AgLuF4 (I4/mcm); r2SCAN meta-GGA; volume 13.9 Å³ per atom
BaYbTe4 (P4/nbm); DFT (PBE); volume 34.6 Å³ per atom